Computed values

When CH2C(CH2)NH2/CoSi2(111) (Si-terminated) is calculated with rev-vdW-DF2, the shortest bond from adsorbate C to surface Si is 2.03 Å, the C-C bond length within the adsorbate is 1.46 Å and the C-N bond length within the adsorbate is 1.33 Å. When CCHCHCHC on the Mo/Si-terminated (110) surface of tetragonal MoSi2 is calculated with rev-vdW-DF2, the shortest bond from adsorbate C to surface Si is 1.84 Å, the shortest bond from adsorbate C to surface Mo is 2.27 Å, the longest C-C bond length within the adsorbate is 1.49 Å and the C-H bond length within the adsorbate is 1.10 Å. When Cp adsorbed on Si-terminated C54-TiSi2(111) precovered with 8.8 Si per nm² (1.36 nm² cell) is calculated with rev-vdW-DF2, the shortest bond from adsorbate C to surface Si is 1.92 Å and the longest C-C bond length within the adsorbate is 1.56 Å. When CH3CH2CH2* on Si-terminated IrSi(011) (setting with b < a < c) is calculated with rev-vdW-DF2, the shortest bond from adsorbate C to surface Si is 1.90 Å and the longest C-C bond length within the adsorbate is 1.53 Å.